Simulation summary

| Formula | Space group | Case | Method | Ionization potential [eV] |
|---|---|---|---|---|
| (11-20)-oriented trigonal InAlPAs surface | #156 | film 6.1 angstroms in thickness | DFT-HSE06 | 5.89 |
| boron nitride | - | substitutional C impurity at the N site in a sheet, doped with 11.1% carbon | DFT-PBEsol | 5.52 |
| Ga2PAs | P3m1 | (11-20) surface, 3.9 Å film | DFT-PBEsol | 5.66 |
| (11-20)-oriented hexagonal Na3Cl2Br surface | #187 | film 4.0 angstroms in thickness | PBE+D3(BJ) | 6.99 |